DFT results

Compound & Symmetry & Case & Theory & Remark & Result \\
\hline
one CH4 molecule on free-standing monolayer h-BN with a triangular nine-atom hole (six B and three N) whose 9 rim atoms each carry one H & - & - & transition-state theory on RPBE-D3(0) on r2SCAN+rVV10 geometries & not checked against measurements; rough, by a factor of ten or more; no tunnelling & log10 of the through-sheet barrier-crossing rate (s⁻¹ per pore, from the gas phase at 1 bar, 25 °C) 5.5; log10 of the through-sheet barrier-crossing rate (s⁻¹ per pore, from the gas phase at 1 bar, 400 °C) 6.3 \\
am-InGaZnO₄ & - & O atom (bonded to 2 In and 1 Ga at 1.82 to 2.11 Å), defect-free quenched configuration #7 & LAK on r2SCAN geometries & such values missed their lab check; a learned potential made the glass & NQCC C_Q for ¹⁷O 5.38 MHz \\
sublimation Ti2(C6H15NSi)2(NMe2)4(s) → Ti2(C6H15NSi)2(NMe2)4(g) (C6H15NSi has SMILES CC(C)(C)[Si](C)(C)[N-2]) & - & molecular solid, space group: P21/c, formula units per primitive cell: 2 & rev-vdW-DF2 & this method missed its lab check on differences between like compounds; this functional's sublimation energies depend on the pseudopotentials & E_sub (no ZPE or thermal corrections) 149.7 kJ mol⁻¹; enthalpy change on sublimation at 298 K 146.6 kJ mol⁻¹; ΔE (crystal → unrelaxed gas-phase molecules) 152.8 kJ mol⁻¹; molecular relaxation energy (gas-phase minimum minus isolated molecule at its crystal geometry) -3.2 kJ mol⁻¹ \\
3C-CSi & #216 & N-on-C substitution next to a B-on-C substitution, global-minimum configuration found for each charge state & HSE06 hybrid DFT & not checked against measurements & (+/0) charge transition level above the VBM 0.30 eV; pressure coefficient of ε(+1/0) − EV 2 meV/GPa; pressure dependence of the (+1/0) level depth below EC, d(EC − ET)/dP -5 meV/GPa \\
a-SiO₂ (4.1 OH/nm²) & - & etch step (*O)3Si(OH) + H2O(g) + H2O(g) → (*O)2Si(OH)2 + *OH + H2O(g) (H2O breaking the Si-O back bond, with a second H2O as the proton's relay), reaction site: Si, initial bonds to O: 1.60, 1.63, 1.64 and 1.64 Å, bond broken: 1.64 Å, cell area: 1.45 nm² & rev-vdW-DF2//r2SCAN+rVV10 & not checked against measurements; one patch of a glass that a learned potential made; one site of one small amorphous model; the surface is metastable, as it has a lower form & energy change on co-adsorbing the two unreacted molecules (negative means bound) -1.34 eV; E_rxn (non-interacting products minus non-interacting reactants) -0.43 eV; reaction energy ΔE at the most favourable site found (isolated reactants to isolated products) -1.18 eV; reaction energy before product desorption (relative to isolated reactants) -0.82 eV \\
TiN(111) with a mixed O/OH termination (O:OH = 2:1) filling all sites of the next N layer & - & F atom (in F2N; bonded to N; accepting an H bond from O) of reacted NF3 (split into F2N (on Ti) and F (on Ti)), surface coverage 1.08 nm⁻² & r2SCAN ΔSCF on r2SCAN+rVV10 geometries & its lab check passed, but had no case like this; an idealized termination; other products may be lower & F 1s core-level binding energy relative to EF (calibrated against one experimental peak) 686.47 eV \\
Ge & - & interstitial H atom next to substitutional P, at the measured lattice, charge 0, C3v symmetry, local vibrational mode: the 2nd highest of 4, a bend or wag of H across its bond to Ge, 2-fold degenerate & DFT (PBEsol) & the structure may be metastable in r2SCAN & ω_harm (64-site cell, 1 k-point) 668 cm-1 \\
am-In₂O₃ & - & O atom (bonded to 3 In; 2.93 Å from the defect) at an O vacancy holding one H (charge +1; as H on metal; the missing O was bonded to 3 In; nearest metals In at 2.2 Å, In at 2.2 Å, In at 2.3 Å, In at 3.8 Å and In at 3.8 Å) & HSE06 on r2SCAN geometries & such values missed their lab check; a learned potential made the glass & NQCC C_Q for ¹⁷O 5.35 MHz \\
atomic F adsorbed on Cu(111) & - & - & RPBE//rev-vdW-DF2 & the same calculation in rev-vdW-DF2 missed its lab check & adsorption energy (negative values indicate binding) -3.51 eV; reaction energy of formation from gaseous HF and gaseous H₂ 0.18 eV \\
loss of one H atom from adsorbed CH₃CH(CH₃)OH to the W(110) surface, leaving CH₃CH(CH₂)OH* and H* & - & - & optB88-vdW//rev-vdW-DF2 & the same calculation in rev-vdW-DF2 missed its lab check & barrier height from the adsorbed reactant to the transition state 0.77 eV; apparent activation barrier, referenced to the gas-phase reactant -0.32 eV \\
*Al(CH₃)₃Cl → *Al(CH₃)₃ + *Cl on Al₃Ta(110) (Al-terminated) & - & - & harmonic transition-state theory on optB88-vdW//rev-vdW-DF2 & the same calculation in rev-vdW-DF2 missed its lab check on barriers; only an estimate, as no saddle converged & base-10 logarithm of the forward reaction rate constant in s⁻¹ at 200 °C 9.7; base-10 logarithm of the forward reaction rate constant in s⁻¹ at 300 °C 10.3; base-10 logarithm of the forward reaction rate constant in s⁻¹ at 400 °C 10.8; base-10 logarithm of the per-site reverse rate constant in s⁻¹ at 300 °C and unit coverages 9.6 \\
tetragonal P42/nmc ZrO₂ co-doped with Sc on 12.5% of cation sites and F on 6.25% of anion sites & - & zero stress, one Zr₂₈Sc₄O₆₀F₄ special quasirandom structure (SQS) & DFT-LDA & not checked against measurements & shortest pseudocubic lattice parameter 5.034 Å; intermediate pseudocubic lattice parameter 5.034 Å; longest pseudocubic axis 5.116 Å \\
Si & - & substitutional Se, 1 × 10²⁰ cm⁻³ defects in the +1 charge state, 1 unpaired electron each, excluding scattering by free carriers & HSE06 (partly with r2SCAN force constants) + T-matrix and Boltzmann transport & the same calculation in r2SCAN missed its lab check on dopants that give free carriers; leaves out scattering by the defect's spin or reorientation; from a small supercell, whose images affect the defect strongly & phonon heat conductivity at a temperature of 200 K 110 W/(m K); phonon heat conductivity at a temperature of 400 K 60.4 W/(m K); phonon heat conductivity at a temperature of 600 K 43.0 W/(m K) \\
the gas-phase dissociation TiCpCl3⁻ → TiCl3⁻ + Cp & - & - & ωB97M-V//ωB97X-D3(BJ) & not checked against measurements & dissociation energy at 0 K 3.18 eV \\
gas-phase reaction [Pb(OH)2]2 → 2 Pb(OH)2 & - & - & a collision-limit estimate on PBE0-D3(BJ) & not checked against measurements & upper-bound log10 k(p→∞) at 200 °C, with k in s⁻¹ 0.9; upper-bound log10 k(p→∞) at 300 °C, with k in s⁻¹ 4.1; upper-bound log10 k(p→∞) at 400 °C, with k in s⁻¹ 6.2 \\
AlO adsorbed on Mo(110) & - & - & rev-vdW-DF2 & - & minimum adsorbate–surface Al–Mo distance 2.65 Å; minimum adsorbate–surface O–Mo distance 2.12 Å; Al–O bond length in the adsorbate 1.91 Å \\
rutile TiO2 & - & (111) film at -1% biaxial strain, space group C2/m, the ideal rutile cell's axes a ≤ b & DFT (PBEsol) & the same calculation in r2SCAN+rVV10 missed its lab check; its symmetry isn't settled; r2SCAN+rVV10 missed a lab check of how strain shifts anatase's soft mode; undoped rutile TiO2 comes out much too soft & soft-mode frequency ωs in the a direction 65 cm-1; soft-mode frequency (E ∥ b) 65 cm-1; frequency of the soft mode polarized along c 65 cm-1; ratio of the soft-mode dielectric strength to the ionic permittivity along a 0.28; Δε_soft/ε_ion along b 0.28; c-axis soft-mode contribution normalized to the c-axis ionic dielectric constant 0.53 \\
clean Si-Co-Si trilayer-terminated CoSi₂(111) & - & F atom (bonded to Si of the surface; one of 3 alike) of reacted SF6 (split into F3S (on Co) and 3 × F (on Si)), surface coverage 0.91 nm⁻² & r2SCAN ΔSCF on r2SCAN+rVV10 geometries & its lab check passed, but had no case like this; other products may be lower & F 1s core-level binding energy relative to EF (calibrated against one experimental peak) 684.74 eV \\
bilayer of α-In2Se3-type Ga2S3 (fourfold side down) sliding from AbBcA BcCaB to AbBcA CaAbC stacking & - & site letters run upward through the stack, cations lowercase and anions uppercase & optB86b-vdW & not checked against measurements; sensitive to the choice of valence shells; a change to the β form may be easier than sliding & sliding barrier (out of AbBcA BcCaB stacking) 17.72 meV per unit cell; sliding barrier per area (out of AbBcA BcCaB stacking) 1.570 meV/Å²; sliding barrier (out of AbBcA CaAbC stacking) 12.53 meV per unit cell \\
orthorhombic Cd₃Lu & #63 & r2SCAN-relaxed structure, c < a < b & r2SCAN + Boltzmann transport with a constant mean free path & this method missed its lab check; the mean Hall coefficient's sign depends on the scattering that is assumed; the bands' parts of the mean Hall coefficient nearly cancel, so unequal scattering could change even its sign & ordinary low-field Hall coefficient RH for B ∥ a at 295 K (negative for electrons) -0.843 ×10⁻¹⁰ m³/C; initial slope dρ_H/dB of the ordinary Hall resistivity for B ∥ b at 295 K (negative if electron-like) 0.310 ×10⁻¹⁰ m³/C; ordinary weak-field Hall coefficient at 295 K with the field along the c axis (negative for electron-like carriers) 1.78 ×10⁻¹⁰ m³/C; ordinary Hall coefficient R0 in the weak-field limit at 295 K, averaged over directions (negative for electron-like carriers) 0.415 ×10⁻¹⁰ m³/C \\
a-HfO₂ (6.7 OH/nm²) & - & tetrakis(dimethylamido)hafnium adsorbed on a full inhibitor layer of aniline (bound by aniline + OH* → C6H6N* + H2O; 4.2 per nm²), 1.19 nm² surface unit cell & transition-state theory on ωB97M-V//r2SCAN+rVV10 & not checked against measurements; one patch of a glass that a learned potential made; with estimated vibrations & log10 of the molecular desorption rate constant in s⁻¹ at 150 °C 10.6; log10 of the molecular desorption rate constant in s⁻¹ at 250 °C 12.3 \\
gas-phase reaction GaH2(OSiMe3) → GaH2 + OSiMe3 & - & - & ωB97M(2)//PBE0-D3(BJ) & not checked against measurements & BDE_298 471.8 kJ mol⁻¹ \\
cubic C & #227 & under [210] uniaxial tensile stress & DFT (PBEsol) & past the first instability in r2SCAN & tensile Cauchy stress σ at a strain of 20% 126.7 GPa; tensile Cauchy stress σ at a strain of 22.5% 129.7 GPa; tensile Cauchy stress σ at a strain of 25% 130.1 GPa; tensile Cauchy stress σ at a strain of 27.5% 128.0 GPa; tensile Cauchy stress σ at a strain of 30% 123.6 GPa \\
a-In-Ga-O (cation ratio In:Ga = 1:2) & - & O atom (bonded to 1 In and 2 Ga; 3.78 Å from the defect) at an O vacancy (charge +2; the missing O was bonded to 1 In and 2 Ga; nearest metals Ga at 1.8 Å, Ga at 2.2 Å, In at 2.7 Å, Ga at 3.5 Å and Ga at 3.5 Å) & r2SCAN meta-GGA & such values missed their lab check; a learned potential made the glass; includes a lasting rearrangement of the glass & NQCC C_Q for ¹⁷O -4.75 MHz; asymmetry parameter of the nuclear quadrupole interaction 0.49 \\
threefold-coordinated Si with two C and one N neighbours and an unpaired dangling bond, near the nitrided SiO$_2$/4H-SiC(11-20) interface & - & 0.6 Å into the 4H-SiC from interface 2, total charge -1, reaction: Si-H + H in a bond of the channel → bare Si + H2 & HSE06 hybrid DFT & one path at one site in one model; the bonds that change differ from those named; this method missed its lab check & energy of the initial state relative to the neutral dangling bond alone, H2 in the gas and an electron at the conduction edge of 4H-SiC -0.81 eV; energy of the transition state relative to the neutral dangling bond alone, H2 in the gas and an electron at the conduction edge of 4H-SiC 0.75 eV; energy of the final state relative to the neutral dangling bond alone, H2 in the gas and an electron at the conduction edge of 4H-SiC 0.23 eV \\
N* on Ru(0001) with 11.8 pre-adsorbed F* per nm² & - & 1.02 nm² surface supercell & r2SCAN+rVV10//rev-vdW-DF2 & the same calculation in rev-vdW-DF2 missed its lab check on clean surfaces & reaction energy of formation from gaseous NH₃ and gaseous H₂ 0.93 eV; change in adsorption energy relative to the clean surface (positive = weaker binding) 1.31 eV \\
amorphous In-Ga-Zn-O (In:Ga:Zn = 3:1:2) & - & O atom (bonded to 2 In and 1 Zn; to 2 In and 2 Zn without the defect; 3.29 Å from the defect) at an O vacancy (charge +2; the missing O was bonded to 2 In and 1 Ga; nearest metals Ga at 2.4 Å, In at 2.6 Å, Ga at 3.2 Å, In at 3.3 Å and Zn at 3.4 Å) & LAK on r2SCAN geometries & such values missed their lab check; a learned potential made the glass & NQCC C_Q for ¹⁷O 3.54 MHz \\
amorphous Ga-Zn oxide (Ga:Zn = 2:1) & - & H atom (neighbours Ga at 1.63 Å (which has 3 O), Zn at 1.92 Å (3 O); nearest O at 2.65 and 2.71 Å) at an O vacancy holding one H (charge 0; as H on metal; the missing O was bonded to 2 Ga and 1 Zn; nearest metals Zn at 1.9 Å, Ga at 2.0 Å, Ga at 2.5 Å, Ga at 2.7 Å and Ga at 3.2 Å) & r2SCAN meta-GGA & not checked against measurements; a learned potential made the glass; this form is never the stable one in HSE06 & A_iso(¹H) 24.3 MHz; ¹H hyperfine interaction along the principal axis of weakest coupling 21.2 MHz; ¹H A-tensor principal value (middle by absolute value) 23.1 MHz; principal hyperfine parameter Aii of ¹H (largest in magnitude) 28.5 MHz \\
gas-phase IrCl(NH₂) fragmentation yielding IrCl and NH₂ & - & - & PBE0-D3(BJ)//ωB97X-D3(BJ) & not checked against measurements; a ground state's spin is unsure & bond dissociation energy D_0 3.46 eV \\
amorphous In-Ga-Zn oxide (In:Ga:Zn = 3:2:1) & - & O atom (bonded to 3 In and 1 Zn; 3.88 Å from the defect) at an O vacancy holding one H (charge -1; as H on metal; the missing O was bonded to 2 In and 2 Ga; nearest metals Ga at 2.0 Å, In at 2.1 Å, In at 2.2 Å, Ga at 2.2 Å and In at 3.5 Å) & LAK on r2SCAN geometries & such values missed their lab check; a learned potential made the glass; metals trap two of the electrons, and in HSE06 such forms are almost never as stable as charge +1 & NQCC C_Q for ¹⁷O 3.56 MHz \\
N on O's site in amorphous In-Ga-Zn oxide (In:Ga:Zn = 4:2:3) & - & at an O site originally bonded to Ga at 1.89 Å, Ga at 1.92 Å, In at 2.29 Å, In at 2.30 Å & DD-PBE0 & a learned potential made the glass; not checked against measurements, and a related check on crystals missed; a single hole may be bound too weakly; one site in one model & effective electron–electron correlation energy U -0.37 eV \\
single Co atom on bicrystalline freestanding monolayer h-BN, 21.8° tilt boundary, 5-7 ring structure with N-N bonds & - & - & RPBE on r2SCAN+rVV10 geometries & the same calculation in r2SCAN+rVV10 missed its lab check; the highest hop lies on one face, not in the crossing & transition-state energy relative to the isolated atom, for passage through the sheet 1.00 eV; energy at the through-sheet saddle point with respect to an adatom on the defect-free sheet 1.00 eV \\